Simulation summary

compound & case & functional & remark & ¹⁷O quadrupole coupling constant (C_Q) [MHz] \\
\hline
amorphous InGaZnO4 generated with a cooling rate of 3 K/ps & O atom (bonded to 2 In and 1 Ga; 2.60 Å from the defect) at an O vacancy holding two H (charge 0; as two H on metals; the missing O was bonded to 3 In and 1 Zn; nearest metals Zn at 1.9 Å, In at 2.2 Å, In at 2.2 Å, In at 2.3 Å and Ga at 3.1 Å) & LAK on r2SCAN geometries & such values missed their lab check; a learned potential made the glass & 4.67 \\